Computed values

A gain peak (mostly the antisymmetric Si-O stretch of O bonded to two Si) in the infrared difference spectrum (after less before, reacting groups only, field normal to the surface, 20 cm-1 line width) of the step O-H* + SiMe3(OMe) → O-SiMe2(OMe)* + CH4 on α-cristobalite SiO2(101) with 4.9 single silanols per nm² (1.6 nm² cell) was studied in r²SCAN+rVV10 (remark: such values missed their lab check in r2SCAN+rVV10; the product may have lower forms), where its harmonic wavenumber equals 1189 cm-1.